First-principles data

Q: What does HISS+SOC give for InSnSb (space group P3m1, No. 156)?
A: The calculated energy band gap is 0.0 eV.